Calculations on orthorhombic SrCuO2 with r2SCAN yield a quadrupole coupling size (Cu) of 12.6 MHz and a highest NQR line (Cu) of 6.86 MHz.

Calculations on Ni2BiS [Pmma] with r²SCAN+rVV10 yield a volume of 18 Å³ per atom.

With r²SCAN+U, we obtain for Cr3 Fe3 Li4 Nb2 O16 [Cm] a formation energy of -2.4 eV per atom.

With r²SCAN+rVV10, we obtain for C15H9BrClF4IO3 [P-1] an electrons per atom (filled shells, F 2p) of 5.2 and a band centre from the valence band top (filled shells, F 2p) of -6.52 eV.